Q: What does DFT-r2SCAN give for a F interstitial (F_i) in zinc-blende boron arsenide (defect charge of -1)?
A: The F–As distance to the 4 nearest As neighbors is 2.13 Å, the radial force constant k_r between F and each of its 4 nearest As neighbours is 2.9 eV/Å², the F–B distance to the 6 nearest B neighbors is 2.45 Å and the radial force constant k_r between F and each of its 6 nearest B neighbours is 2.5 eV/Å².